Computed values

bare β-Si3N4 (0001) surface, surface Si atom (bonded to 3 N, and to N of the adsorbate; 0.2 Å below the adsorbate-free surface's top heavy atom) beside reacted SiH3(NMe2) (split into C2H8NSi (on N and Si) and H (on Si)), coverage 0.67 × 10¹⁴ cm⁻²
functional: PBEsol ΔSCF on r²SCAN+rVV10 geometries
remark: its lab check passed, but had no case like this; the surface is metastable, as it has a lower form; other products may be lower
EB(Si 2p3/2) (adsorbate-free surface E_vac = 0, calibrated to one experimental line): 106.96 eV
binding energy offset of the silicon 2p3/2 photoemission peak from the substrate's own peak: 0.24 eV

Si(100)-(2×1):H,NH2 with one of each on every dimer and all NH2 along the same edge of the row, Si atom (in H2ISi; bonded to 2 H and I, and to N of the surface) of reacted SiH2I2 (split into H2ISi (on N) and I (with no bond to the surface)), coverage 0.85 × 10¹⁴ cm⁻²
functional: r²SCAN ΔSCF on r²SCAN+rVV10 geometries
remark: its lab check passed, but had no case like this; other products may be lower
EB(Si 2p3/2) (adsorbate-free surface E_vac = 0, calibrated to one experimental line): 106.35 eV
binding energy offset of the silicon 2p3/2 photoemission peak from the substrate's own peak: 3.10 eV
Si 2p3/2 BE shift from the substrate line (initial-state part only): 1.79 eV
relaxation contribution to the Si 2p3/2 chemical shift with respect to the substrate peak: 1.31 eV

adsorbate-free (100) surface of Si0.5Ge0.5 with p(2×2)-ordered tilted dimers, surface Si atom (bonded to Si and 2 Ge, and to N of the adsorbate; 0.5 Å below the adsorbate-free surface's top heavy atom) beside reacted Sn(NMe2)4 (split into C6H18N3Sn (on Ge and Si) and C2H6N (on Si)), coverage 0.82 × 10¹⁴ cm⁻²
functional: r²SCAN ΔSCF on r²SCAN+rVV10 geometries
remark: its lab check passed, but had no case like this; one random arrangement of the alloy; other products may be lower
EB(Si 2p3/2) (adsorbate-free surface E_vac = 0, calibrated to one experimental line): 104.68 eV
binding energy offset of the silicon 2p3/2 photoemission peak from the substrate's own peak: 0.47 eV
Si 2p3/2 BE shift from the substrate line (initial-state part only): 0.32 eV
relaxation contribution to the Si 2p3/2 chemical shift with respect to the substrate peak: 0.15 eV

(111) surface of iridium with 25% of its fcc hollows occupied by oxygen in a 2×2 superstructure, Si atom (in C2H6ClSi; bonded to 2 C and Cl, and to O of the surface) of reacted SiMe2Cl2 (split into C2H6ClSi (on Ir and O) and Cl (on Ir)), coverage 0.98 × 10¹⁴ cm⁻²
functional: r²SCAN ΔSCF on r²SCAN+rVV10 geometries
remark: its lab check passed, but had no case like this; other products may be lower
Si 2p3/2 core-level binding energy relative to EF (calibrated against one experimental peak): 100.65 eV

bare, unpassivated NiSi(010) (space group No. 62, Pnma setting, b shortest), surface Si atom (bonded to 4 Ni and Si, and to Pt of the adsorbate; 0.1 Å below the adsorbate-free surface's top heavy atom) beside reacted Pt(MeCp)Me3 (split into C2H6Pt (on Ni and Si), C6H7 (on Ni and Si) and CH3 (on Si)), coverage 0.89 × 10¹⁴ cm⁻²
functional: PBEsol ΔSCF on r²SCAN+rVV10 geometries
remark: its lab check passed, but had no case like this; the thin slab distorts; the surface is metastable, as it has a lower form; other products may be lower
Si 2p3/2 core-level binding energy relative to EF (calibrated against one experimental peak): 99.78 eV
binding energy offset of the silicon 2p3/2 photoemission peak from the substrate's own peak: 0.02 eV

clean GaN(10-10) surface, Si atom (in Cl2HSi; bonded to H and 2 Cl, and to N of the surface) of reacted SiHCl3 (split into Cl2HSi (on Ga and N) and Cl (on Ga)), coverage 1.01 × 10¹⁴ cm⁻²
functional: r²SCAN ΔSCF on r²SCAN+rVV10 geometries
remark: its lab check passed, but had no case like this; other products may be lower
EB(Si 2p3/2) (adsorbate-free surface E_vac = 0, calibrated to one experimental line): 107.52 eV

a-SiO2 (4.1 Si-CH3/nm²), surface Si atom (bonded to 4 O, and to F of the adsorbate; 3.3 Å below the adsorbate-free surface's top heavy atom) beside adsorbed atomic F, coverage 0.69 × 10¹⁴ cm⁻²
functional: r²SCAN ΔSCF on r²SCAN+rVV10 geometries
remark: its lab check passed, but had no case like this; one small patch, and a learned potential made the glass; at best metastable, as a reacted form is lower
EB(Si 2p3/2) (adsorbate-free surface E_vac = 0, calibrated to one experimental line): 108.26 eV
binding energy offset of the silicon 2p3/2 photoemission peak from the substrate's own peak: 0.17 eV
Si 2p3/2 BE shift from the substrate line (initial-state part only): 0.25 eV
relaxation contribution to the Si 2p3/2 chemical shift with respect to the substrate peak: -0.08 eV

clean monoclinic HfO2(-111) surface, Si atom (in Cl3Si; bonded to 3 Cl, and to O of the surface) of the adsorbed product of the step SiCl4 → SiCl3* + Cl*, coverage 0.76 × 10¹⁴ cm⁻²
functional: HSE06 ΔSCF on r²SCAN+rVV10 geometries
remark: its lab check passed, but had no case like this; the product may have lower forms
EB(Si 2p3/2) (adsorbate-free surface E_vac = 0, calibrated to one experimental line): 108.91 eV